Calculated properties

1. hydroxylated monoclinic HfO2(-111), with 2.3 terminal OH and 2.3 bridging OH per nm², intact adsorbed SiMe2Cl2, coverage 0.76 per nm²: r2SCAN on r2SCAN+rVV10 geometries (remark: partly dissociated, with a bond stretched by over 18%; at best metastable, as a reacted form is lower) vacuum-level shift upon adsorption (vs. the adsorbate-free surface) 0.06 eV
2. reaction 1/3 Al(CH3)3(g) + 1/3 [CuCl]3(g) → Cu(s) + 1/3 AlCl3(g) + CH3(g): CCSD(T) with measured sublimation enthalpies change in enthalpy on reaction, ΔH, at 298 K 0.75 eV